DFT results

compound, symmetry, system, theory, remark, result
TaW2, I4/mmm, "neutral W vacancy, 27-atom cell", OFR2, -, D(E) averaged from about 0.4 eV below to about 0.4 eV above EF 0.523 states/eV per atom
Pb3Sn3Te2Se4, Cm, -, MACE-MPA-0 (machine-learned potential), -, ΔEf -0.4 eV atom⁻¹
ordered Zr0.5Ti0.5Se2, P2/m, -, MGGAC, -, D(E) averaged from about 0.4 eV below to about 0.4 eV above EF 0.099 states/eV per atom
SrMg2Ir4Si4, I-42m, "neutral magnesium vacancy, 33 atoms per supercell, pure elements as reference", HSE06 hybrid DFT, doubtful: it includes the strain energy of another functional's geometry, formation energy E_f 2.2 eV